Relaxed structures from a DFT study of Ru at the Σ7 (321)[-111] symmetric tilt grain boundary in fcc Rh

They can include metastable forms and reference structures, such as a clean host or a free molecule. Learned potentials proposed many of the starting structures, and made any amorphous part.

A bicrystal and its third vector (Rh143Ru), relaxed in r2SCAN:
144
Lattice="8.7772 -4.1051 0.0037 2.1943 8.2103 -0.0016 0.0073 -0.0067 24.876" pbc="T T T"
Rh 4.859 -0.433 0.527
Rh 2.665 3.673 0.525
Rh 9.248 3.673 0.525
Rh 2.855 1.186 0.846
Rh 9.438 1.186 0.848
Rh 7.242 5.29 0.846
Rh 9.316 -1.681 1.381
Rh 7.122 2.425 1.375
Rh 4.927 6.53 1.376
Rh 0.514 -0.155 1.908
Rh 7.097 -0.155 1.908
Rh 4.903 3.95 1.904
Rh 7.136 -2.775 2.429
Rh 4.942 1.33 2.428
Rh 2.748 5.433 2.429
Rh 4.928 -1.331 2.948
Rh 2.734 2.774 2.946
Rh 9.314 2.772 2.946
Rh 2.731 0.139 3.407
Rh 9.313 0.138 3.411
Rh 7.119 4.243 3.406
Rh 0.549 1.612 3.937
Rh 7.132 1.612 3.936
Rh 4.938 5.719 3.939
Rh 7.134 -1.028 4.447
Rh 4.939 3.077 4.442
Rh 2.745 7.183 4.439
Rh 4.941 0.434 4.97
Rh 2.746 4.537 4.969
Rh 9.329 4.537 4.967
Rh 4.942 -2.212 5.467
Rh 2.747 1.894 5.469
Rh 9.33 1.893 5.472
Rh 2.739 -0.742 5.953
Rh 9.32 -0.741 5.956
Rh 7.125 3.364 5.95
Rh 0.554 0.739 6.489
Rh 7.137 0.739 6.489
Rh 4.942 4.843 6.49
Rh 7.126 -1.896 6.974
Rh 4.931 2.21 6.976
Rh 2.74 6.317 6.964
Rh 4.93 -0.434 7.472
Rh 2.737 3.67 7.475
Rh 9.323 3.67 7.472
Rh 2.738 1.022 7.996
Rh 9.322 1.026 8.002
Rh 7.128 5.132 7.997
Rh 9.324 -1.615 8.509
Rh 7.129 2.49 8.505
Rh 4.934 6.594 8.504
Rh 0.563 -0.143 9.037
Rh 7.138 -0.139 9.031
Rh 4.951 3.963 9.029
Rh 7.141 -2.774 9.492
Rh 4.941 1.335 9.498
Rh 2.752 5.43 9.508
Rh 4.935 -1.326 10.011
Rh 2.727 2.781 10.035
Rh 9.318 2.774 10.012
Rh 2.779 0.147 10.536
Rh 7.168 4.257 10.531
Rh 9.372 0.157 10.551
Rh 0.555 1.676 11.062
Rh 7.145 1.674 11.064
Rh 4.938 5.767 11.074
Rh 7.02 -1.187 11.592
Rh 4.802 2.932 11.608
Rh 2.623 6.997 11.604
Rh 5.02 0.435 11.912
Ru 2.823 4.542 11.906
Rh 9.405 4.536 11.912
Rh 1.729 0.423 12.957
Rh 8.311 0.424 12.967
Rh 6.138 4.531 12.963
Rh 3.743 -1.193 13.285
Rh 1.561 2.921 13.266
Rh 8.135 2.908 13.288
Rh 6.059 -2.435 13.82
Rh 3.858 1.657 13.822
Rh 1.671 5.758 13.796
Rh 6.082 0.143 14.341
Rh 3.892 4.247 14.32
Rh 10.469 4.243 14.338
Rh 8.238 -1.339 14.873
Rh 6.043 2.763 14.863
Rh 3.848 6.87 14.863
Rh 1.665 1.318 15.383
Rh 8.252 1.314 15.391
Rh 6.056 5.424 15.383
Rh 3.864 -0.152 15.846
Rh 1.674 3.951 15.845
Rh 8.254 3.951 15.844
Rh 6.047 -1.625 16.376
Rh 3.851 2.478 16.373
Rh 10.437 2.478 16.378
Rh 8.239 -3.093 16.879
Rh 6.044 1.015 16.88
Rh 3.85 5.119 16.875
Rh 1.655 -0.448 17.406
Rh 8.239 -0.447 17.409
Rh 6.043 3.658 17.404
Rh 1.655 2.196 17.903
Rh 8.238 2.198 17.905
Rh 6.045 6.302 17.903
Rh 3.86 0.726 18.39
Rh 1.666 4.831 18.385
Rh 8.248 4.831 18.388
Rh 6.043 -0.753 18.928
Rh 3.848 3.353 18.926
Rh 10.43 3.352 18.931
Rh 8.247 -2.225 19.412
Rh 6.052 1.881 19.409
Rh 3.858 5.987 19.407
Rh 1.663 0.421 19.91
Rh 8.246 0.42 19.912
Rh 6.051 4.525 19.908
Rh 3.857 -1.04 20.435
Rh 1.663 3.064 20.434
Rh 8.245 3.064 20.435
Rh 6.049 -2.506 20.941
Rh 3.855 1.6 20.941
Rh 1.66 5.704 20.939
Rh 6.036 0.126 21.472
Rh 3.841 4.231 21.469
Rh 10.425 4.23 21.469
Rh 8.233 -1.345 21.933
Rh 6.039 2.761 21.929
Rh 3.845 6.866 21.928
Rh 6.053 5.422 22.448
Rh 1.665 1.316 22.451
Rh 8.248 1.316 22.453
Rh 3.82 -0.167 22.974
Rh 1.626 3.937 22.972
Rh 8.208 3.937 22.972
Rh 6.038 -1.693 23.502
Rh 3.844 2.413 23.501
Rh 10.427 2.413 23.503
Rh 8.353 -2.933 24.033
Rh 6.159 1.172 24.029
Rh 3.966 5.278 24.03
Rh 1.582 -0.446 24.354
Rh 8.164 -0.446 24.356
Rh 5.971 3.659 24.351

A bicrystal and its third vector (Rh47Ru), relaxed in r2SCAN:
48
Lattice="4.3886 4.1051 0.0007 -2.1943 4.1051 -0.0044 0.0192 -0.0165 24.8692" pbc="T T T"
Rh 2.667 3.675 0.527
Rh 0.66 5.293 0.845
Rh 0.539 2.429 1.379
Rh -1.678 3.954 1.906
Rh 2.747 5.437 2.429
Rh 2.732 2.776 2.946
Rh 0.536 4.246 3.407
Rh 0.548 1.617 3.94
Rh -1.644 3.081 4.439
Rh 2.745 4.539 4.968
Rh 0.552 6.001 5.468
Rh 0.545 3.365 5.952
Rh 0.552 0.739 6.49
Rh 2.738 6.318 6.965
Rh 2.736 3.671 7.475
Rh 0.542 5.128 7.995
Rh 0.546 2.488 8.507
Rh -1.637 3.962 9.021
Rh 2.745 5.437 9.509
Rh 2.729 2.786 10.034
Rh 0.595 4.255 10.542
Rh 0.547 1.653 11.068
Rh 2.608 7.015 11.609
Ru 2.827 4.549 11.899
Rh -0.44 4.521 12.957
Rh 1.588 2.911 13.265
Rh 1.692 5.734 13.803
Rh 3.912 4.227 14.313
Rh -0.516 2.752 14.864
Rh -0.506 5.403 15.379
Rh 1.695 3.931 15.842
Rh 1.683 6.563 16.37
Rh -0.517 0.994 16.867
Rh -0.515 3.64 17.399
Rh 1.682 2.179 17.899
Rh 1.69 4.812 18.38
Rh 1.679 7.441 18.922
Rh -0.507 1.865 19.401
Rh -0.507 4.508 19.903
Rh 1.686 3.048 20.428
Rh 1.684 5.689 20.933
Rh 3.867 4.213 21.462
Rh -0.518 2.744 21.923
Rh -0.504 5.406 22.444
Rh 1.652 3.922 22.966
Rh 1.675 6.503 23.492
Rh -0.4 1.154 24.022
Rh -0.586 3.64 24.344
